Within DFT (r2SCAN), the La-Au-Al compound LaAuAl (P6̄2m, hexagonal) (cell parameters taken from LaNiAl) is found to have an average nearest-neighbor distance of 2.778 Å and a mean first-shell distance at the Au site of 2.838 Å.